Al2GaInN4 (space group I-4, no. 82), uniaxial strain ∥ [100]: +1.2%
functional: r2SCAN+D3(BJ)-ATM
calculated band-gap energy: 2.55 eV

Ga7InSe8 (space group P3m1, no. 156), -4.5% biaxial strain parallel to (0001), zero out-of-plane strain
functional: HSE06@PBE
calculated band-gap energy: 1.71 eV